Calculated properties

With DFT-PBEsol, we obtain for N substituting for S (6-fold site) in CsUCuS3 in Cmcm (1 in 18) a density of states within about 0.4 eV of the Fermi level of 0.943 states/eV per atom, a spin polarisation near the Fermi level of 95.21 %, a net spin moment of the cell of 11 μB and a largest spin moment on one atom of 1.771 μB.

Calculations on the (10-11) surface of D019 WIr3 in P63/mmc (12.9 Å film) with DFT-r2SCAN yield a surface energy of 3.46 J/m2.